crystal, system, theory, shortest Ga–As bond length [Å], d_max(Ga–As) [Å], Ga-S bond distance [Å]
"GaAs(100)-(2×2), ending in As-S pairs", surface Ga atom (bonded to 3 As and S; 1.5 Å below the surface's top heavy atom; one of 8 alike), r2SCAN+rVV10, 2.41, 2.52, 2.44